Calculated properties

Q: What does PET-OMat-S (machine-learned potential) give for Lu2Pt5Si2 (P4/mmm, no. 123)?
A: The bulk modulus K is 165 GPa.

Task: estimate the PET-OMat-S (machine-learned potential) result for Sc4AgGa2In (R-3m, no. 166).
Answer: bulk modulus K 74 GPa

Q: What does DFT (PBEsol) give for NbIr2Co (P4/mmm, no. 123)?
A: The bulk modulus K is 315 GPa.

Task: estimate the SevenNet-l3i5 (machine-learned potential) result for ScBiTe3 (P-1).
Answer: bulk modulus K 22 GPa